Computed values

PBE0@PBE run on Bi4OSe5, free-standing 2D crystal (remark: doubtful) finished: EA = 4.3 eV
PBE run on Ga2NCl, free-standing 2D crystal finished: EA = 3.6 eV
r2SCAN run on GeSb2Se4, free-standing 2D crystal (remark: doubtful) finished: EA = 4.7 eV
RPBE run on Al2SeS, sheet finished: EA = 3.9 eV
PBE run on In3Al2GaSe6, free-standing 2D crystal (remark: doubtful) finished: EA = 4.5 eV
rSCAN run on NiClI, free-standing 2D crystal, +2.4% biaxial strain in its plane (remark: doubtful) finished: EA = 4.5 eV
HSE06 run on CdI2, free-standing 2D crystal finished: EA = 3.6 eV
PBEsol run on BiInBr6, free-standing 2D crystal finished: EA = 4.2 eV
LDA run on SnPtSe4, free-standing 2D crystal, +1% biaxial strain in its plane finished: EA = 4.9 eV
PBEsol run on MnSb2F12, free-standing 2D crystal, +1.5% uniaxial strain in its plane, at right angles to a shortest lattice vector finished: EA = 6.2 eV
PBE run on Ge2TeSe, free-standing 2D crystal finished: EA = 3.5 eV
HSE06 run on MoSSe, free-standing 2D crystal, -1% biaxial strain in its plane (remark: doubtful) finished: EA = 4.2 eV